Relaxed structures from a DFT study of K on Al's site in Al7BN8 (Cm)

They can include metastable forms and reference structures, such as a clean host or a free molecule. Learned potentials proposed many of the starting structures, and made any amorphous part.

A periodic cell (Al41B6KN48, charge -2), relaxed in r2SCAN with forces of up to 0.27 eV/Å left:
96
Lattice="9.7657 0 0.0055 4.8829 -9.1373 0.0027 -0.0177 0 -10.5579" pbc="T T T"
Al 4.865 -3.029 -10.531
N 8.008 -3.019 -10.536
Al 9.881 -3.044 -10.509
N 3.144 -0.005 -10.535
N 5.603 -7.628 -10.002
Al 7.392 -7.539 -9.756
N 10.386 -7.582 -9.745
Al 12.244 -7.565 -9.679
Al 2.479 -4.606 -9.653
Al 7.369 -4.531 -9.651
N 10.357 -4.607 -9.642
N 5.487 -4.531 -9.643
Al 2.482 -1.463 -9.606
N 5.49 -1.526 -9.633
Al 7.374 -1.523 -9.648
N 10.368 -1.489 -9.604
N 8.066 -7.213 -8.102
Al 9.869 -7.528 -7.936
Al 9.764 -4.596 -7.876
Al 4.956 -1.479 -7.854
N 12.431 -7.432 -7.838
N 3.027 -4.727 -7.833
Al 4.96 -4.541 -7.845
N 7.899 -4.274 -7.817
N 7.91 -1.552 -7.812
Al 9.806 -1.639 -7.828
K 5.054 -7.766 -7.738
N 3.067 -1.515 -7.745
B 12.116 -6.117 -7.134
N 10.334 -9.091 -7
Al 12.184 -9.065 -6.996
N 10.55 -6.029 -6.989
Al 7.403 -5.943 -7.005
Al 2.47 -3.166 -6.968
N 10.404 -3.156 -6.993
N 5.702 -2.954 -7.022
B 7.317 -3.005 -7.018
N 5.655 -5.745 -6.784
B 2.377 -0.591 -6.668
N 0.986 -0.528 -6.709
N 7.86 -3.041 -5.412
Al 9.912 -6.102 -5.252
N 12.77 -6.105 -5.291
Al 5.015 -3.051 -5.271
Al 9.759 -3.09 -5.275
N 3.022 -0.12 -5.314
Al 4.894 -0.013 -5.272
N 8.009 -0.003 -5.272
N 8.051 -6.1 -5.249
Al 4.886 -6.045 -5.231
N 3.125 -3.082 -5.243
Al 0.111 -0.088 -5.16
N 10.394 -7.659 -4.356
N 5.507 -7.62 -4.378
Al 7.385 -7.607 -4.408
Al 7.36 -4.605 -4.392
N 5.507 -1.507 -4.352
Al 7.378 -1.504 -4.377
Al 12.279 -7.645 -4.35
Al 2.503 -4.573 -4.339
N 10.393 -4.561 -4.338
N 5.495 -4.536 -4.292
Al 2.474 -1.639 -4.282
N 10.357 -1.643 -4.267
Al 4.992 -7.626 -2.578
Al 9.834 -7.609 -2.591
N 7.924 -7.512 -2.557
N 7.931 -4.654 -2.562
Al 9.84 -4.577 -2.58
Al 4.945 -4.516 -2.561
Al 4.969 -1.533 -2.576
N 12.826 -7.753 -2.51
N 3.036 -4.424 -2.49
N 3.054 -1.678 -2.482
Al 9.815 -1.562 -2.537
N 7.912 -1.404 -2.526
N 10.438 -6.093 -1.75
N 5.712 -6.041 -1.809
B 7.341 -6.024 -1.756
N 0.671 -0.048 -1.781
N 5.716 0.001 -1.755
B 12.235 -9.135 -1.715
Al 12.274 -6.096 -1.71
B 2.464 -3.054 -1.684
N 10.594 -3.066 -1.693
N 5.546 -3.024 -1.683
Al 7.382 -3.042 -1.701
Al 2.503 -0.004 -1.699
N 7.884 -6.004 -0.258
N 2.982 -3.033 -0.085
N 7.882 -0.002 -0.145
Al 4.909 -9.129 -0.049
Al 9.904 -9.13 0.003
Al 5.031 -6.074 -0.032
Al 9.755 -6.087 -0.036
N 12.914 -6.069 0

A periodic cell (Al41B6KN48, atomic moments summing to 1.5 μB), relaxed in r2SCAN with forces of up to 0.11 eV/Å left:
96
Lattice="9.7657 0 0.0055 4.8829 -9.1373 0.0027 -0.0177 0 -10.5579" pbc="T T T"
Al 4.866 -3.036 -10.551
Al 5.001 -0.006 -10.552
Al 9.887 -3.051 -10.52
N 8.013 -3.033 -10.54
N 3.141 -0.005 -10.529
N 5.56 -7.638 -9.938
Al 7.364 -7.561 -9.753
N 10.385 -7.592 -9.694
Al 12.232 -7.58 -9.741
Al 2.474 -4.611 -9.659
Al 7.38 -4.537 -9.663
Al 7.373 -1.545 -9.655
N 10.361 -4.614 -9.645
N 5.492 -4.545 -9.647
Al 2.478 -1.471 -9.615
N 5.489 -1.542 -9.632
N 10.369 -1.5 -9.614
N 7.989 -7.274 -8.062
Al 9.785 -7.553 -7.924
Al 9.803 -4.583 -7.886
Al 4.933 -4.466 -7.898
Al 4.949 -1.483 -7.863
N 12.421 -7.419 -7.795
N 3.04 -4.728 -7.812
N 7.917 -4.294 -7.811
N 7.914 -1.587 -7.809
Al 9.823 -1.628 -7.843
K 5.003 -7.62 -7.68
N 3.061 -1.497 -7.74
N 10.348 -9.089 -7.01
N 10.57 -6.066 -6.994
B 12.159 -6.052 -6.991
Al 7.477 -5.936 -6.997
Al 2.478 -3.14 -6.959
N 10.417 -3.145 -6.989
N 5.711 -2.976 -7.014
B 7.346 -3.012 -7.017
Al 7.299 -0.021 -6.959
N 5.664 -5.669 -6.752
N 0.965 -0.447 -6.766
B 2.36 -0.553 -6.693
N 12.749 -6.105 -5.384
N 7.869 -3.042 -5.406
Al 9.765 -3.086 -5.273
Al 5.015 -3.04 -5.258
N 3.01 -0.115 -5.337
Al 4.886 -0.018 -5.269
N 8.016 -0.011 -5.27
Al 4.86 -6.056 -5.16
N 8.042 -6.101 -5.249
Al 9.903 -6.112 -5.237
N 3.134 -3.082 -5.24
Al 0.121 -0.095 -5.175
N 10.388 -7.663 -4.359
Al 12.263 -7.663 -4.357
N 5.5 -7.616 -4.393
Al 7.384 -7.614 -4.398
Al 7.388 -4.599 -4.372
N 5.512 -1.505 -4.355
Al 7.386 -1.511 -4.36
Al 2.491 -4.558 -4.342
N 5.51 -4.55 -4.319
N 10.391 -4.57 -4.345
Al 2.483 -1.635 -4.281
N 10.37 -1.638 -4.282
Al 4.989 -7.638 -2.578
Al 9.834 -7.615 -2.585
N 7.924 -7.514 -2.557
N 7.938 -4.667 -2.553
Al 9.848 -4.587 -2.574
Al 4.954 -4.528 -2.563
Al 4.971 -1.536 -2.575
N 12.826 -7.749 -2.527
N 3.046 -4.444 -2.51
N 3.058 -1.681 -2.482
Al 9.827 -1.561 -2.543
N 7.918 -1.401 -2.522
N 5.713 -6.057 -1.808
B 7.35 -6.041 -1.753
N 0.673 -0.047 -1.772
N 10.44 -6.105 -1.739
Al 12.276 -6.099 -1.718
B 2.464 -3.05 -1.691
N 10.601 -3.072 -1.704
N 5.553 -3.034 -1.697
Al 7.39 -3.046 -1.704
Al 2.506 -0.01 -1.698
N 5.717 -0.004 -1.749
B 7.343 -0.013 -1.734
N 7.879 -6.028 -0.242
N 2.987 -3.044 -0.089
N 7.877 -0.012 -0.138
Al 5.029 -6.085 -0.042
Al 9.756 -6.095 -0.032
N 12.912 -6.077 0.004
Al 0.022 -0.006 -0.045

A periodic cell (Al41B6KN48, charge +2), relaxed in r2SCAN with forces of up to 0.24 eV/Å left:
96
Lattice="9.7657 0 0.0055 4.8829 -9.1373 0.0027 -0.0177 0 -10.5579" pbc="T T T"
Al 4.844 -2.987 -10.55
N 8.02 -9.101 -10.488
Al 9.913 -9.117 -10.529
Al 9.77 -6.128 -10.524
N 8.02 -3.074 -10.526
Al 9.891 -3.138 -10.508
Al 12.405 -7.668 -10.091
N 10.614 -7.61 -9.654
Al 7.306 -1.62 -9.651
Al 7.475 -7.562 -9.633
N 5.538 -7.342 -9.61
N 10.36 -4.652 -9.584
Al 2.458 -4.597 -9.608
Al 7.387 -4.55 -9.62
N 5.5 -4.418 -9.592
N 10.417 -1.618 -9.614
Al 2.493 -1.477 -9.624
N 5.447 -1.514 -9.615
N 4.512 -8.087 -9.452
N 8.224 -7.231 -8.052
Al 9.985 -7.523 -7.894
N 7.956 -1.695 -7.87
Al 9.851 -1.556 -7.854
Al 4.874 -1.459 -7.87
Al 9.762 -4.564 -7.836
Al 5.002 -4.536 -7.809
N 7.878 -4.365 -7.763
N 3.027 -4.67 -7.713
N 3.012 -1.41 -7.736
K 13.506 -7.619 -7.324
N 10.424 -9.095 -6.987
Al 7.357 -6.057 -7.006
B 7.35 -3.109 -7.03
N 10.406 -3.085 -6.971
N 5.712 -2.931 -6.993
N 5.558 -5.993 -6.949
N 10.688 -6.001 -6.929
Al 2.463 -3.019 -6.928
N 0.888 -0.215 -6.873
B 12.081 -5.571 -6.681
B 2.291 -0.41 -6.729
Al 7.116 -0.735 -6.636
N 12.745 -5.995 -5.358
N 7.856 -2.993 -5.402
N 2.961 -0.048 -5.351
Al 9.718 -9.095 -5.254
N 7.998 -6.083 -5.252
Al 4.942 -6.028 -5.259
Al 9.76 -3.039 -5.257
Al 9.849 -6.078 -5.207
N 3.126 -3.022 -5.217
Al 5.004 -3.018 -5.239
Al 0.135 -0.03 -5.201
N 7.996 -0.028 -5.222
Al 7.337 -7.569 -4.368
Al 7.376 -4.584 -4.367
N 5.508 -1.462 -4.361
N 5.449 -7.579 -4.339
N 10.366 -7.622 -4.349
Al 12.235 -7.633 -4.345
Al 2.477 -4.47 -4.281
N 5.506 -4.538 -4.327
N 10.368 -4.533 -4.323
Al 2.478 -1.57 -4.278
N 10.373 -1.571 -4.295
Al 7.388 -1.523 -4.241
Al 9.819 -7.597 -2.575
Al 9.816 -4.584 -2.551
Al 4.963 -4.526 -2.573
Al 4.933 -1.53 -2.572
Al 9.854 -1.547 -2.55
N 12.792 -7.727 -2.515
Al 4.941 -7.62 -2.545
N 7.904 -7.491 -2.529
N 7.916 -4.69 -2.534
N 3.049 -4.398 -2.494
N 3.028 -1.645 -2.465
N 7.931 -1.442 -2.501
B 7.297 -0.102 -1.771
N 5.681 -0.007 -1.759
Al 7.389 -9.115 -1.664
N 5.711 -6.071 -1.733
B 7.357 -6.077 -1.729
N 10.425 -6.095 -1.699
Al 12.258 -6.037 -1.743
Al 7.382 -3.083 -1.68
N 10.593 -3.066 -1.696
B 2.455 -3.039 -1.672
N 5.544 -3.024 -1.696
N 0.659 -0.009 -1.684
N 7.811 -0.186 -0.289
N 7.87 -6.072 -0.19
N 2.982 -3.04 -0.076
Al 9.667 -0.354 -0.075
N 12.941 -6.002 -0.022
Al 5.016 -5.838 -0.027

A periodic cell (Al41B6KN48, charge +4), relaxed in r2SCAN with forces of up to 0.37 eV/Å left:
96
Lattice="9.7657 0 0.0055 4.8829 -9.1373 0.0027 -0.0177 0 -10.5579" pbc="T T T"
N 7.987 -9.105 -10.504
Al 9.874 -9.113 -10.544
Al 14.609 -9.135 -10.48
N 12.896 -6.078 -10.549
Al 4.991 -6.04 -10.484
N 8.057 -3.032 -10.532
Al 7.291 -1.54 -9.757
Al 12.285 -7.606 -9.747
Al 7.37 -4.528 -9.658
N 5.454 -1.539 -9.676
Al 7.425 -7.619 -9.6
N 10.424 -7.577 -9.632
Al 2.478 -4.609 -9.638
N 10.363 -4.584 -9.594
N 5.497 -4.501 -9.625
Al 2.535 -1.477 -9.63
N 10.387 -1.506 -9.592
N 5.479 -7.589 -9.441
N 4.612 -6.927 -8.343
Al 9.459 -2.127 -8.184
N 13.197 -7.712 -8.051
Al 9.985 -7.595 -7.861
Al 4.896 -4.649 -7.895
Al 5.126 -1.564 -7.87
N 8.063 -7.794 -7.762
Al 9.839 -4.641 -7.824
N 7.913 -4.488 -7.794
N 7.761 -1.718 -7.839
N 3.155 -1.336 -7.76
N 2.982 -4.659 -7.731
K 5.611 -8.942 -7.145
N 5.451 -6.328 -7.148
N 10.532 -9.119 -7.007
Al 7.375 -6.165 -7.02
N 5.673 -3.15 -6.994
B 7.259 -3.143 -6.953
Al 2.496 -2.959 -6.957
N 10.403 -3.038 -6.989
B 3.188 -0.01 -6.987
Al 7.513 -0.008 -7.038
N 10.633 -6.065 -6.947
B 12.113 -5.723 -6.782
N 7.969 -9.133 -5.462
N 12.717 -6.033 -5.403
N 7.839 -3.066 -5.412
Al 4.838 -6.156 -5.315
N 7.955 -6.104 -5.29
Al 9.736 -3.031 -5.256
Al 5.01 -0.001 -5.251
N 12.812 -9.126 -5.244
Al 9.827 -6.077 -5.216
Al 4.967 -3.088 -5.248
N 3.1 -3.027 -5.244
Al 9.558 -0.007 -4.552
Al 7.404 -7.592 -4.359
Al 12.181 -7.58 -4.362
N 5.467 -4.658 -4.398
Al 7.346 -4.622 -4.364
N 10.353 -4.533 -4.355
Al 7.307 -1.554 -4.372
Al 2.534 -1.533 -4.352
N 5.464 -1.535 -4.356
N 5.507 -7.596 -4.325
N 10.341 -7.61 -4.339
Al 2.469 -4.481 -4.313
N 10.404 -1.544 -4.315
N 12.833 -7.73 -2.563
Al 9.825 -7.601 -2.551
Al 4.97 -4.558 -2.583
Al 9.821 -4.599 -2.579
Al 4.95 -1.53 -2.563
N 7.959 -1.389 -2.567
Al 4.987 -7.552 -2.478
N 7.913 -7.491 -2.516
N 7.912 -4.712 -2.521
N 3.055 -4.417 -2.509
N 3.035 -1.63 -2.503
Al 9.88 -1.555 -2.476
N 5.539 -9.114 -1.654
Al 7.389 -9.124 -1.678
N 10.601 -9.131 -1.744
N 5.727 -6.062 -1.675
B 7.343 -6.082 -1.704
N 10.435 -6.089 -1.708
Al 12.274 -6.069 -1.714
B 2.476 -3.055 -1.723
Al 7.4 -3.054 -1.717
N 10.623 -3.079 -1.744
N 5.562 -3.042 -1.725
B 7.349 -0.001 -1.749
N 7.872 -0.012 -0.187
N 7.883 -6.092 -0.093
N 2.972 -3.042 -0.093
Al 9.782 -6.084 0.005
Al 9.963 -3.079 -0.035
Al 4.868 -3.047 -0.021

A periodic cell (Al41B6KN48, charge -1, atomic moments summing to 0.7 μB), relaxed in r2SCAN with forces of up to 0.27 eV/Å left:
96
Lattice="9.7657 0 0.0055 4.8829 -9.1373 0.0027 -0.0177 0 -10.5579" pbc="T T T"
Al 4.862 -3.034 -10.546
N 8.006 -3.028 -10.54
Al 9.88 -3.045 -10.518
N 3.143 -0.011 -10.534
N 5.589 -7.638 -9.966
Al 7.389 -7.554 -9.759
N 10.377 -7.584 -9.728
Al 12.242 -7.572 -9.663
Al 2.473 -4.612 -9.667
Al 7.38 -4.537 -9.661
N 10.358 -4.608 -9.65
N 5.494 -4.545 -9.649
Al 2.475 -1.468 -9.611
N 5.486 -1.54 -9.631
Al 7.372 -1.536 -9.649
N 10.365 -1.496 -9.613
N 8.025 -7.253 -8.073
Al 9.854 -7.539 -7.93
Al 9.801 -4.579 -7.883
Al 4.92 -4.471 -7.9
Al 4.948 -1.475 -7.857
N 12.477 -7.443 -7.822
N 3.035 -4.723 -7.836
N 7.916 -4.28 -7.815
N 7.902 -1.578 -7.804
Al 9.806 -1.622 -7.841
K 5.124 -7.606 -7.686
N 3.056 -1.504 -7.74
B 12.13 -6.139 -7.096
N 10.338 -9.098 -7
Al 12.192 -9.075 -6.995
N 10.548 -6.037 -6.989
Al 7.497 -5.925 -6.998
Al 2.471 -3.155 -6.965
N 10.41 -3.135 -6.993
N 5.703 -2.977 -7.017
B 7.34 -2.996 -7.028
N 0.963 -0.464 -6.754
N 5.675 -5.647 -6.739
B 2.356 -0.566 -6.687
N 7.865 -3.04 -5.407
N 12.754 -6.113 -5.328
Al 9.76 -3.083 -5.278
Al 5.008 -3.042 -5.263
N 3.007 -0.118 -5.332
Al 4.886 -0.019 -5.275
N 8.005 -0.008 -5.271
Al 4.848 -6.056 -5.155
N 8.044 -6.099 -5.244
Al 9.911 -6.103 -5.245
N 3.126 -3.085 -5.242
Al 0.105 -0.09 -5.176
N 10.382 -7.662 -4.36
Al 12.263 -7.662 -4.351
N 5.505 -7.618 -4.393
Al 7.387 -7.614 -4.401
Al 7.381 -4.597 -4.378
N 5.503 -1.51 -4.354
Al 7.378 -1.504 -4.372
Al 2.49 -4.569 -4.342
N 10.387 -4.56 -4.342
N 5.506 -4.545 -4.314
Al 2.475 -1.636 -4.284
N 10.362 -1.636 -4.282
Al 4.987 -7.639 -2.579
Al 9.832 -7.616 -2.588
N 7.921 -7.516 -2.556
N 7.933 -4.661 -2.558
Al 9.844 -4.583 -2.577
Al 4.946 -4.525 -2.562
Al 4.967 -1.534 -2.576
N 12.825 -7.756 -2.517
N 3.039 -4.438 -2.502
N 3.054 -1.681 -2.486
Al 9.818 -1.561 -2.545
N 7.913 -1.405 -2.525
N 5.709 -6.053 -1.812
B 7.345 -6.032 -1.754
N 0.668 -0.05 -1.776
N 5.714 -0.005 -1.752
N 10.438 -6.1 -1.75
Al 12.273 -6.106 -1.711
B 2.462 -3.053 -1.692
N 10.594 -3.069 -1.702
N 5.548 -3.031 -1.694
Al 7.385 -3.042 -1.705
Al 2.501 -0.01 -1.697
B 7.345 -0.006 -1.718
N 7.883 -6.016 -0.254
N 2.983 -3.039 -0.091
N 7.872 -0.008 -0.136
Al 4.899 -9.136 -0.041
Al 9.904 -9.136 0.006
Al 5.025 -6.09 -0.039
Al 9.759 -6.093 -0.04
N 12.911 -6.08 0.003

A periodic cell (Al41B6KN48, charge +1, atomic moments summing to 2.2 μB), relaxed in r2SCAN with forces of up to 0.12 eV/Å left:
96
Lattice="9.7657 0 0.0055 4.8829 -9.1373 0.0027 -0.0177 0 -10.5579" pbc="T T T"
N 12.895 -6.089 -10.533
Al 9.886 -3.051 -10.513
Al 4.862 -3.031 -10.548
N 8.013 -3.026 -10.53
N 3.148 -0.016 -10.538
N 5.629 -7.636 -10.082
Al 7.488 -7.556 -9.778
N 10.347 -7.589 -9.689
Al 12.185 -7.577 -9.725
Al 7.389 -4.532 -9.653
Al 2.471 -4.605 -9.643
N 10.364 -4.607 -9.634
N 5.496 -4.548 -9.636
Al 7.361 -1.552 -9.632
Al 2.483 -1.474 -9.607
N 5.482 -1.547 -9.621
N 10.366 -1.488 -9.601
N 7.959 -7.293 -8.057
K 5.052 -7.628 -7.855
Al 9.771 -7.559 -7.906
Al 9.807 -4.577 -7.873
Al 4.925 -4.462 -7.885
N 12.433 -7.419 -7.789
N 3.038 -4.726 -7.805
N 7.919 -4.303 -7.806
N 7.908 -1.594 -7.795
Al 9.812 -1.63 -7.824
Al 4.946 -1.487 -7.849
N 3.055 -1.49 -7.736
N 10.348 -9.088 -7.006
N 10.563 -6.073 -6.995
B 12.161 -6.05 -6.982
Al 7.471 -5.938 -6.994
N 10.418 -3.138 -6.978
N 5.712 -2.985 -7.005
B 7.343 -3.016 -7.003
Al 7.302 -0.019 -6.951
Al 2.477 -3.137 -6.95
N 5.649 -5.706 -6.774
N 0.948 -0.415 -6.781
B 2.354 -0.538 -6.695
N 12.741 -6.106 -5.384
N 7.868 -3.044 -5.401
N 8.041 -6.104 -5.254
Al 9.764 -3.083 -5.263
Al 5.013 -3.043 -5.251
N 3.007 -0.111 -5.341
Al 4.886 -0.022 -5.263
N 8.011 -0.01 -5.262
Al 4.85 -6.073 -5.171
Al 9.903 -6.109 -5.231
N 3.135 -3.081 -5.234
Al 0.114 -0.083 -5.184
N 10.382 -7.663 -4.357
Al 12.254 -7.663 -4.356
N 5.497 -7.617 -4.386
Al 7.382 -7.613 -4.4
Al 7.39 -4.604 -4.373
Al 7.386 -1.51 -4.355
Al 2.49 -4.557 -4.339
N 5.51 -4.569 -4.329
N 10.391 -4.567 -4.339
Al 2.484 -1.632 -4.283
N 10.37 -1.622 -4.283
N 5.513 -1.51 -4.349
Al 4.979 -7.638 -2.589
Al 9.84 -7.612 -2.585
N 7.928 -7.508 -2.552
N 7.936 -4.673 -2.551
Al 9.849 -4.583 -2.572
Al 4.953 -4.524 -2.577
Al 4.973 -1.54 -2.572
N 12.824 -7.75 -2.522
N 3.049 -4.445 -2.5
N 3.058 -1.679 -2.48
Al 9.831 -1.561 -2.548
N 7.923 -1.398 -2.508
N 5.722 -6.069 -1.802
B 7.366 -6.048 -1.763
N 0.676 -0.031 -1.755
N 10.448 -6.101 -1.736
Al 12.279 -6.1 -1.716
N 10.601 -3.064 -1.696
B 2.464 -3.047 -1.687
N 5.554 -3.042 -1.692
Al 7.393 -3.049 -1.698
Al 2.517 -0.013 -1.706
N 5.72 -0.004 -1.745
B 7.341 -0.011 -1.737
N 7.895 -6.02 -0.245
Al 5.002 -6.009 -0.076
N 2.984 -3.045 -0.083
Al 9.742 -0.08 -0.066
N 7.862 -0.006 -0.115
Al 9.772 -6.074 -0.038
Al 5.026 -0.018 0.003

A periodic cell (Al41B6KN48, charge +3, atomic moments summing to 0.7 μB), relaxed in r2SCAN with forces of up to 0.22 eV/Å left:
96
Lattice="9.7657 0 0.0055 4.8829 -9.1373 0.0027 -0.0177 0 -10.5579" pbc="T T T"
N 7.963 -9.114 -10.503
Al 4.954 -6.067 -10.473
Al 4.85 -3.064 -10.538
N 8.033 -3.059 -10.535
Al 12.22 -7.671 -9.865
Al 7.291 -1.564 -9.753
N 10.385 -7.596 -9.655
N 5.45 -1.54 -9.662
N 5.432 -7.7 -9.59
Al 7.381 -7.625 -9.591
Al 2.481 -4.631 -9.635
N 10.371 -4.613 -9.604
N 5.47 -4.54 -9.591
Al 7.353 -4.546 -9.63
Al 2.511 -1.482 -9.627
N 10.37 -1.532 -9.606
N 4.422 -7.15 -8.641
N 13.17 -8.047 -8.294
Al 9.504 -2.018 -8.116
Al 9.984 -7.579 -7.868
Al 5.099 -1.556 -7.863
Al 4.951 -4.725 -7.81
Al 9.849 -4.608 -7.838
N 7.956 -4.456 -7.794
N 7.759 -1.764 -7.831
N 3.132 -1.315 -7.76
N 8.059 -7.762 -7.749
N 2.996 -4.667 -7.725
K 5.593 -8.674 -7.087
Al 7.483 -0.056 -7.073
B 8.052 -9.119 -6.988
N 10.513 -9.111 -7.007
N 5.672 -3.11 -6.994
B 7.269 -3.127 -6.982
N 10.43 -3.021 -6.984
Al 2.522 -2.949 -6.957
N 5.641 -6.087 -6.868
Al 7.411 -6.078 -6.928
N 10.658 -6.044 -6.943
B 12.118 -5.659 -6.744
N 7.966 -9.114 -5.455
N 12.738 -6.004 -5.389
N 7.853 -3.06 -5.408
Al 9.887 -9.124 -5.251
N 12.842 -9.116 -5.283
Al 4.91 -6.064 -5.257
Al 9.747 -3.027 -5.256
N 8.051 -6.079 -5.213
Al 9.882 -6.062 -5.19
Al 4.995 -3.076 -5.243
N 3.122 -3.009 -5.244
Al 14.462 -9.124 -4.548
Al 12.211 -7.574 -4.386
Al 2.539 -1.519 -4.357
N 5.472 -1.512 -4.355
Al 7.314 -1.544 -4.398
N 5.517 -7.571 -4.294
Al 7.414 -7.562 -4.349
N 10.376 -7.613 -4.339
N 5.485 -4.584 -4.295
Al 7.358 -4.607 -4.34
Al 2.497 -4.454 -4.298
N 10.389 -4.507 -4.338
N 10.41 -1.538 -4.326
N 12.836 -7.731 -2.587
Al 9.825 -7.609 -2.563
Al 9.819 -4.598 -2.573
Al 4.944 -1.541 -2.565
N 7.95 -1.41 -2.598
Al 4.989 -7.553 -2.472
N 7.915 -7.5 -2.503
N 7.917 -4.709 -2.496
Al 4.968 -4.54 -2.529
N 3.051 -4.41 -2.491
N 3.032 -1.637 -2.503
Al 9.875 -1.581 -2.502
N 5.698 -0.005 -1.759
B 7.334 -0.046 -1.782
Al 7.378 -9.131 -1.683
N 5.719 -6.061 -1.659
B 7.337 -6.081 -1.681
N 10.423 -6.098 -1.719
Al 12.258 -6.073 -1.744
B 2.471 -3.06 -1.704
Al 7.39 -3.059 -1.712
N 10.614 -3.084 -1.725
N 5.555 -3.027 -1.683
N 0.648 -0.008 -1.706
N 7.846 -0.069 -0.275
N 7.868 -6.1 -0.085
N 2.973 -3.05 -0.079
Al 9.764 -6.094 -0.003
N 12.87 -6.099 -0.025
Al 9.931 -3.106 -0.012
Al 9.717 -0.065 0.005
Al 4.976 0.001 0.002

A periodic cell (Al41B6KN48, charge -2), relaxed in r2SCAN with forces of up to 0.20 eV/Å left:
96
Lattice="9.7657 0 0.0055 4.8829 -9.1373 0.0027 -0.0177 0 -10.5579" pbc="T T T"
N 7.717 -9.131 -10.503
Al 4.992 -6.131 -10.534
N 12.896 -6.099 -10.547
Al 9.758 -6.039 -10.527
Al 4.876 -3.088 -10.527
N 8.017 -3.028 -10.55
Al 9.877 -2.996 -10.53
Al 4.863 -9.131 -10.434
N 12.818 -9.134 -10.13
Al 2.477 -4.599 -9.667
N 5.492 -4.621 -9.657
Al 7.359 -4.527 -9.665
N 10.377 -4.507 -9.656
N 5.493 -7.592 -9.579
Al 7.364 -7.637 -9.622
Al 2.482 -1.488 -9.624
N 10.377 -1.533 -9.576
Al 12.242 -7.526 -9.505
Al 7.362 -1.604 -9.505
N 10.446 -7.241 -9.43
N 5.568 -1.889 -9.43
Al 4.963 -4.575 -7.882
Al 9.847 -4.548 -7.88
N 7.908 -7.737 -7.755
Al 4.935 -7.578 -7.835
Al 9.832 -7.573 -7.814
N 3.041 -4.664 -7.816
N 7.925 -4.464 -7.814
Al 4.953 -1.552 -7.816
Al 9.82 -1.545 -7.831
N 3.029 -1.39 -7.757
N 12.806 -7.402 -7.675
N 7.924 -1.726 -7.676
N 5.686 -9.129 -7.006
B 7.33 -9.132 -6.998
N 10.425 -9.13 -7.012
Al 12.264 -9.132 -7.024
N 5.539 -6.073 -6.97
Al 7.371 -6.084 -6.98
B 12.221 -6.062 -6.96
N 10.591 -6.015 -6.956
N 5.71 -3.109 -6.955
B 7.34 -3.065 -6.96
N 10.423 -3.051 -6.968
Al 2.489 -3.043 -6.984
N 7.86 -9.133 -5.386
N 12.759 -6.039 -5.373
N 7.877 -3.089 -5.374
Al 4.99 -9.131 -5.265
Al 9.757 -9.131 -5.31
N 12.876 -9.132 -5.273
Al 4.882 -6.085 -5.265
Al 9.853 -6.017 -5.273
Al 4.97 -3.109 -5.274
Al 9.765 -3.039 -5.263
N 7.987 -6.07 -5.242
N 3.105 -3.055 -5.245
N 10.345 -7.57 -4.471
Al 12.221 -7.601 -4.466
N 5.463 -1.555 -4.473
Al 7.339 -1.525 -4.469
N 5.502 -7.593 -4.366
Al 7.373 -7.583 -4.376
Al 2.489 -1.544 -4.377
N 10.384 -1.53 -4.364
N 5.485 -4.605 -4.318
Al 7.361 -4.598 -4.336
Al 2.478 -4.529 -4.339
N 10.368 -4.52 -4.317
Al 9.814 -7.559 -2.693
Al 4.931 -1.564 -2.695
N 12.829 -7.721 -2.647
Al 4.963 -7.626 -2.592
Al 9.847 -1.497 -2.589
N 7.947 -1.406 -2.648
N 7.91 -7.493 -2.53
N 7.917 -4.671 -2.506
Al 4.949 -4.557 -2.549
Al 9.832 -4.567 -2.548
N 3.034 -4.457 -2.51
N 3.026 -1.634 -2.532
N 10.746 -9.13 -2.379
B 12.149 -9.134 -2.386
N 5.458 -9.13 -1.691
Al 7.317 -9.131 -1.661
N 5.705 -6.097 -1.737
B 7.34 -6.086 -1.693
N 10.418 -6.112 -1.724
Al 12.261 -6.13 -1.697
B 2.457 -3.039 -1.694
N 5.534 -3.011 -1.725
Al 7.376 -2.998 -1.698
N 10.587 -3.025 -1.734
K 10.113 -9.133 -0.169
N 7.878 -6.075 -0.139
N 2.996 -3.05 -0.142
